Calculated properties

crystal, system, method, QTAIM charge of the reacting W atom at the transition state [e], QTAIM charge of the reacting Si atom at the transition state [e], QTAIM charge of the reacting O atom at the transition state [e]
bare W(110) surface, "reaction Si(OH)(OtBu)3 → Si(OH)(OtBu)2* + OtBu* (Si(OH)(OtBu)3 = tris(tert-butoxy)(hydroxy)silane) at a full inhibitor layer of aniline (bound by aniline → C6H6N* + ½ H2; 2.7 per nm²), less one molecule per cell,, 1.48 nm² cell", r²SCAN+rVV10, 0.52, 2.13, -1.18